First-principles data

Crystal	Space group	Functional	Reflectivity at 450 nm [%]	Reflectivity at 550 nm [%]	Reflectivity at 633 nm [%]	Reflectivity at 650 nm [%]
TaPtGa	#194	r2SCAN	49	52	56	57